Simulation summary

## pristine Mo(110), surface Mo atom (bonded to 10 Mo, and to C and Co of the adsorbate; level with the adsorbate-free surface's top heavy atom) beside the adsorbed product of the step CoCp(CO)2 → Co(C5H5)(CO)* + CO*, adsorption density 0.89 nm⁻²
PBEsol ΔSCF on r2SCAN+rVV10 geometries results
remark: its lab check passed, but had no case like this; the product may have lower forms
Fermi-referenced Mo 3d5/2 XPS binding energy calibrated to a single measured peak: 227.83 eV
ΔBE(Mo 3d5/2) vs. the substrate peak: -0.07 eV